rev-vdW-DF2 predicts that InNi$_{3}$C in R-3m has an electronic density of states near the Fermi level (within about 0.4 eV) of 0.509 states/eV per atom.